Simulation summary

Q: What does HSE06 on r²SCAN geometries give for an O atom (bonded to 1 In, 1 Ga and 2 Zn; 2.81 Å from the defect) at interstitial H (charge -1; as H on metal; nearest metals In at 1.8 Å, Zn at 1.9 Å, Zn at 2.5 Å, Zn at 3.0 Å and Zn at 3.0 Å) in amorphous 1:3:6 indium-gallium-zinc oxide (remark: such values missed their lab check; a learned potential made the glass; usually not the lowest form at this charge)?
A: The ¹⁷O C_Q is 2.58 MHz.